Computed values

ordered Ba0.75Ca0.25S in Cmmm, no. 65 by r2SCAN meta-GGA (remark: doubtful) => electron effective mass 0.45 m_e
WMo2Se3Te3 in Cm, no. 8, 2D slab, 1 ML by MS0 => electron effective mass 0.47 m_e
KNa2Au3C6 in C2/m by GGA-PBEsol => electron effective mass 0.31 m_e
PbCdBr2I2 in C2/m, sheet, 3 layers by HSE06+D3(BJ) (remark: doubtful) => electron effective mass 0.36 m_e
Ta2S5 in C2/c, no. 15 by r2SCAN meta-GGA => electron effective mass 0.29 m_e
Cs2K3NaI6 in Cm by r2SCAN meta-GGA => electron effective mass 0.35 m_e
KAgHfS3 in Cmcm by GGA-PBEsol (remark: doubtful) => electron effective mass 0.62 m_e
Ag2CdGeTe3S in P1 by mTASK => electron effective mass 0.14 m_e
ThNAt in P4/nmm, no. 129 by r2SCAN+D3(BJ) => electron effective mass 0.78 m_e
SnPtO4 in C2/m, no. 12 by r2SCAN+D3(BJ) (remark: doubtful) => electron effective mass 2.22 m_e
PbCd2Se3 in C2/c, no. 15 by r2SCAN meta-GGA (remark: doubtful: the gap is so narrow that the bands may be inverted) => electron effective mass 0.22 m_e
Ba4Sr3MgSi4 in Pm, no. 6 by r2SCAN meta-GGA => electron effective mass 0.23 m_e
Lu4C3 in I-43d, no. 220 by HSE06 hybrid DFT => electron effective mass 0.23 m_e
Mg2CdZnTe4 in Cm by r2SCAN meta-GGA => electron effective mass 0.18 m_e
Sr6S5Se in C2/m by GGA-PBEsol (remark: doubtful) => electron effective mass 0.40 m_e
ordered In0.75Ga0.25P0.25Sb0.75 in Cm, no. 8 by HSE06 hybrid DFT => electron effective mass 0.03 m_e